Calculations on K4Ga3AlO8 in Pca21 with DFT-r2SCAN yield a formation energy from the elements of -2.23 eV per atom.
Calculations on CdInAlTe4 in I-4 with r2SCAN+rVV10 yield an atomic volume of 33.7 Å3/atom.
With HSE06+D3, we obtain for GaTeI in Pnnm an atomic volume of 32.7 Å3/atom.
With DFT-r2SCAN, we obtain for Cs2Rb2Se in R-3m a K_0 of 4 GPa.
Calculations on Ga7CuTa16C4 in No. 160 with DFT-r2SCAN yield a shear modulus of elasticity of 130 GPa and an E-modulus of 327 GPa.
With r2SCAN+rVV10, we obtain for the Sr2Ba2AsPH2(10-1) surface in No. 11 an IP of 2.94 eV.
Calculations on ZrSc2Te3 in No. 166 with r2SCAN+rVV10 yield an atomic volume of 24.7 Å3/atom.
Calculations on Zn2MgN2 in No. 119 with DFT-HSE06 yield a magnetic moment per atom of 0.00 μ_B/atom.
With DFT-r2SCAN, we obtain for the (10-10) surface of MgTa3N4 in P63/mmc a specific surface energy of 2.37 J/m2.
Calculations on TiSc2O5 in No. 63 with DFT-HSE06 yield a calculated smallest direct gap of 5.02 eV.
Calculations on Rh3LaB2 in No. 191 with DFT-PBEsol yield a logarithmically averaged phonon energy ħω_log of 15.9 meV, an intrinsic London penetration depth of 50 nm, an intrinsic coherence length ξ_0 of 86 nm, a superconducting gap variation over the Fermi surface of 78 % and a λ_ep⟨(ħω)²⟩ of 515 meV².
With DFT-HSE06, we obtain for TaNa3O4 in No. 13 a calculated smallest direct gap of 6.36 eV.
Calculations on IrRe7 in No. 51 with DFT-r2SCAN yield a magnetic moment per atom of 0.00 μ_B/atom.
Calculations on Co2V3SiO in No. 227 with DFT-r2SCAN yield a K_0 of 255 GPa.
Calculations on SnIrOsTa2Sb in No. 160 with r2SCAN+rVV10 yield a magnetic moment per atom of 0.00 μ_B/atom.
With DFT-r2SCAN, we obtain for TaHf2C2P in No. 186 a magnetic moment per atom of 0.00 μ_B/atom.